DFT results

| formula | case | theory | remark | stable charge state across the a-In2O3 band gap [e] |
|---|---|---|---|---|
| O vacancy in the vicinity of the a-In2O3/a-HfO2 interface | site in the amorphous HfO2 film, 5.5 Å off interface 2, CN = 4 (Hf) | TASK | one site in one model; shallow levels aren't counted; a lower structure may be missing | 2 |